Computed values

β-Mg₂SiO₄, Pb_Si center, 1 in 8 by MACE-MPA-0 (machine-learned potential) => substitution energy 6.2 eV
ThBrCl (P21/m), Se substituting for Br, 1 in 8 by rVV10 => substitution energy 0.8 eV
kesterite Cu2ZnSnSe4 (I-4), Ge substituting for Sn, 1 in 4 by HSE06 (remark: doubtful: it includes the strain energy of another functional's geometry) => substitution energy 0.3 eV
SnGaF5 (C2/c), Au substituting for Sn, 1 in 4 by PBEsol => substitution energy 5.0 eV